Computed values

With r2SCAN, we obtain for indium oxide (In₂O₃) (space group Pnma, #62) a density of 7.755 g/cm³, a mean distance to the nearest neighbour of 2.139 Å, a lattice constant a of 5.730 Å, a lattice constant b of 3.165 Å, a lattice constant c of 13.11 Å and a shortest distance from In to another atom of 2.093 Å. Measurements on In2O3 (D5_3, Ia-3) find a density of 7.179 g/cm³.

With PBEsol, we obtain for HfSnSe4 (space group R-3m) a density of 7.094 g/cm³, a mean distance to the nearest neighbour of 2.760 Å, a lattice constant a of 4.550 Å, a lattice constant c of 24.01 Å and a mean distance from the Se site to its 10 nearest neighbours of 3.182 Å.

Calculations on Zn5S4Se (space group Immm) with PBE yield a density of 5.156 g/cm³, a mean distance to the nearest neighbour of 2.528 Å, a lattice constant a of 3.631 Å, a lattice constant b of 5.178 Å, a lattice constant c of 18.30 Å and a mean distance from the Zn site to its 6 nearest neighbours of 2.583 Å.

Calculations on lanthanum iron scandium oxide (La₂FeScO₆) (space group P4/mmm, #123) with PBE (remark: doubtful: the cells may be in different spin or electronic states, so their differences needn't come from the stated change) yield a density of 6.402 g/cm³, a mean distance to the nearest neighbour of 2.098 Å, a lattice constant a of 5.545 Å and a lattice constant c of 4.003 Å.